Simulation summary

We ran HSE06 on AcMg3Sb3 (R-3) and found that its computed minimum direct band gap is 1.88 eV and its computed band-gap energy (incl. SOC) is 1.15 eV.

We ran HSE06 on Li2MgHf2N4 (lithium magnesium hafnium nitride) (Pm) and found that its computed minimum direct band gap is 3.09 eV and its computed band-gap energy (incl. SOC) is 2.93 eV.

When Ta4Co5Sb5 (tantalum cobalt antimonide) (I-4) is calculated with HSE06, the computed minimum direct band gap is 1.87 eV.

When Sr3Mn2TiO9 (strontium manganese titanium oxide) (P-3m1) is calculated with HSE06, the computed minimum direct band gap is 3.01 eV.

We ran HSE06 on PrPaO4 (R-3m) (remark: 4f levels left out) and found that its computed minimum direct band gap is 5.14 eV.

We ran HSE06+D3 on Ca2MgSn3Te6 (P-3m1) and found that its computed minimum direct band gap is 1.24 eV, its computed band-gap energy (incl. SOC) is 0.86 eV, its mass density is 5.70 g cm⁻³ and its E_compound − E_competing phases is 57 meV per atom.

When PrCs2Te2Br (P-3m1) is calculated with HSE06 (remark: 4f levels left out), the computed minimum direct band gap is 2.90 eV.

When Ga2Si5O13 (C2/c) is calculated with HSE06, the computed minimum direct band gap is 6.74 eV.